Computed values

Q: What does PET-OMAD-S (machine-learned potential) give for Sn2CSi5 in No. 35 (-1% [100] uniaxial strain)?
A: The energy relative to the unstrained cell is 0.872 meV/atom and the uniaxial stress, positive in tension is -1.310 GPa.

Q: What does PET-OMat-S (machine-learned potential) give for wurtzite InP (under uniaxial strain of +3.6% in the [0001] direction, other dimensions fixed)?
A: The energy relative to the unstrained cell is 12.25 meV/atom and the uniaxial stress, positive in tension is 3.967 GPa.

Task: estimate the r2SCAN+SOC result for CuAu-I-type Ga2AsSb (biaxially strained by -2.4% in the (001) plane).
Answer: energy relative to the unstrained cell 10.30 meV/atom and mean in-plane stress, positive in tension -2.761 GPa

Q: What does PET-OMAD-S+D3(BJ) (machine-learned potential) give for vacancy-ordered double perovskite SnCs2Cl6 ((001)-plane biaxial strain: +2%, cell clamped out of plane)?
A: The energy relative to the unstrained cell is 2.378 meV/atom and the mean in-plane stress, positive in tension is 0.629 GPa.

Task: estimate the rev-vdW-DF2 result for beta-SnSe (biaxially strained by -1.5% in the (010) plane).
Answer: energy relative to the unstrained cell 4.839 meV/atom and mean in-plane stress, positive in tension -1.951 GPa

Q: What does PET-OMat-S (machine-learned potential) give for Co4Mn3 in No. 166 ((0001)-plane biaxial strain: -3%, cell clamped out of plane)?
A: The energy relative to the unstrained cell is 44.49 meV/atom and the mean in-plane stress, positive in tension is -26.66 GPa.

Task: estimate the rigid-ion Morse (force field) result for SnSi2O6 in No. 21 (+1.2% [010] uniaxial strain).
Answer: energy relative to the unstrained cell 0.519 meV/atom and uniaxial stress, positive in tension 0.848 GPa

Q: What does PET-OMat-S (machine-learned potential) give for vaterite CaCO3 (Ama2 model) (biaxially strained by -1% in the (001) plane)?
A: The energy relative to the unstrained cell is 0.799 meV/atom and the mean in-plane stress, positive in tension is -1.027 GPa.

Task: estimate the MACE-MPA-0 (machine-learned potential) result for a 2D sheet of H2MnO2 (isotropic in-plane strain of +1%).
Answer: energy relative to the unstrained cell 1.098 meV/atom and mean in-plane stress, positive in tension 0.868 N/m

Task: estimate the non-SCC DFTB (tight binding) result for w-BN in No. 186 (biaxially strained by -3% in the (0001) plane).
Answer: energy relative to the unstrained cell 30.12 meV/atom and mean in-plane stress, positive in tension -27.56 GPa

Task: estimate the GFN1-xTB (tight binding) result for Al4PAs3 in No. 215 (+2% [001] uniaxial strain).
Answer: energy relative to the unstrained cell 1.492 meV/atom and uniaxial stress, positive in tension 1.150 GPa

Task: estimate the r²SCAN result for hexagonal La2O3 in P-3m1 (-1.5% biaxial strain in the (0001) plane).
Answer: energy relative to the unstrained cell 5.569 meV/atom and mean in-plane stress, positive in tension -3.691 GPa

Task: estimate the PBE+rVV10L result for trigonal Te in P3121 (+0.75% uniaxial strain along [11-20]).
Answer: energy relative to the unstrained cell 0.131 meV/atom and uniaxial stress, positive in tension 0.186 GPa

Task: estimate the MACE-MPA-0+D3(BJ) (machine-learned potential) result for In2GaAl3N6 in P31m (+2.4% uniaxial strain along [0001], other dimensions held).
Answer: energy relative to the unstrained cell 7.695 meV/atom and uniaxial stress, positive in tension 8.277 GPa

Q: What does GGA-PBE give for GaInN2 in No. 156 (strained +1.5% in shear between [11-20] and [1-100])?
A: The energy relative to the unstrained cell is 0.678 meV/atom and the shear stress is 1.043 GPa.

Task: estimate the PBE+D3(BJ) result for rocksalt MgTe (under uniaxial strain of +2% in the [111] direction, other dimensions fixed).
Answer: energy relative to the unstrained cell 2.907 meV/atom and uniaxial stress, positive in tension 1.837 GPa

Task: estimate the PET-OMat-S (machine-learned potential) result for HgCdO2 in No. 123 (biaxially strained by +3% in the (001) plane).
Answer: energy relative to the unstrained cell 7.030 meV/atom and mean in-plane stress, positive in tension 2.391 GPa

Task: estimate the GGA-PBEsol result for Zn5S2Se2Te in R3m (+1.6% biaxial strain in the (0001) plane).
Answer: energy relative to the unstrained cell 4.098 meV/atom and mean in-plane stress, positive in tension 1.986 GPa

Task: estimate the PBE+D3(BJ) result for ReSSe in P-3m1 (+1% biaxial strain in the (0001) plane) (remark: doubtful).
Answer: energy relative to the unstrained cell 1.683 meV/atom

Task: estimate the GGA-PBEsol result for SnCa2Sb in No. 38 (biaxially strained by +1.6% in the (010) plane) (remark: doubtful).
Answer: energy relative to the unstrained cell 3.319 meV/atom

Task: estimate the LDA result for Ga3AsSb2 in No. 119 (biaxially strained by +3% in the (001) plane).
Answer: energy relative to the unstrained cell 12.42 meV/atom and mean in-plane stress, positive in tension 2.572 GPa

Q: What does MACE-MPA-0 (machine-learned potential) give for Sr2TiNbO6 in P4/mmm (-1% biaxial strain in the (001) plane)?
A: The energy relative to the unstrained cell is 3.024 meV/atom and the mean in-plane stress, positive in tension is -3.822 GPa.

Task: estimate the WC result for TiZrO4 in No. 119 (biaxially strained by +4.5% in the (001) plane).
Answer: energy relative to the unstrained cell 41.53 meV/atom and mean in-plane stress, positive in tension 11.53 GPa

Q: What does GGA-PBE give for TiO2 in No. 152 (under uniaxial strain of +1% in the [11-20] direction, other dimensions fixed)?
A: The energy relative to the unstrained cell is 0.597 meV/atom and the uniaxial stress, positive in tension is 0.983 GPa.

Q: What does Stillinger-Weber (force field) give for Cd4SSeTe2 in No. 156 (+2% [0001] uniaxial strain)?
A: The energy relative to the unstrained cell is 2.766 meV/atom and the uniaxial stress, positive in tension is 1.480 GPa.

Q: What does MACE-MPA-0 (machine-learned potential) give for AlN in Fm-3m (+2% biaxial strain in the (111) plane)?
A: The energy relative to the unstrained cell is 13.09 meV/atom and the mean in-plane stress, positive in tension is 11.98 GPa.

Task: estimate the MACE-MPA-0 (machine-learned potential) result for BaPbSn2O6 in P4/mmm (+0.8% uniaxial strain along [110]).
Answer: energy relative to the unstrained cell 0.568 meV/atom and uniaxial stress, positive in tension 1.583 GPa

Q: What does SevenNet-l3i5 (machine-learned potential) give for Ni9GaAl2 in P4/mmm (+3% uniaxial strain along [100])?
A: The energy relative to the unstrained cell is 3.761 meV/atom and the uniaxial stress, positive in tension is 3.673 GPa.

Q: What does r2SCAN+rVV10 give for PtSnS4 in No. 10 (biaxially strained by +1% in the (100) plane) (remark: doubtful: it includes the strain energy of another functional's geometry)?
A: The energy relative to the unstrained cell is 4.676 meV/atom.

Task: estimate the GGA-PBE result for Mg2Cd2S3Se in Cmmm (-2% biaxial strain in the (010) plane).
Answer: energy relative to the unstrained cell 7.738 meV/atom and mean in-plane stress, positive in tension -3.079 GPa

Q: What does SevenNet-l3i5 (machine-learned potential) give for AlGaInP3 in No. 156 (strained +2.4% in shear between [1-100] and [0001])?
A: The energy relative to the unstrained cell is 1.262 meV/atom and the shear stress is 0.751 GPa.

Task: estimate the LDA result for GeSi4C5 in I-4m2 (+2.4% biaxial strain in the (001) plane).
Answer: energy relative to the unstrained cell 15.29 meV/atom and mean in-plane stress, positive in tension 9.475 GPa